r2SCAN+rVV10 predicts that Mg3B2C4N4 in C2/m has a volume of 11.6 Å³ per atom.

r2SCAN meta-GGA predicts that the actinium cadmium antimonide AcCdSb in P63/mmc has a calculated band gap of 0.00 eV.